formula, system, method, minimum O-Ru distance between adsorbate O and surface Ru [angstrom]
methanol on clean Ru(0001), "molecular adsorption, coverage 0.99 nm⁻²", rev-vdW-DF2, 2.25